Calculated properties

| compound | space group | system | method | average distance between the defect F atom and 2 neighboring Zr atoms [Å] |
|---|---|---|---|---|
| HZO (HfZrO4) | Pc | substitutional F impurity at the O site (F(O)), polar ortho. phase, Hf and Zr (001) planes stacked alternately, O site of coordination number 3, net charge -1, C1 defect symmetry | RPBE at r²SCAN's lattice | 2.224 |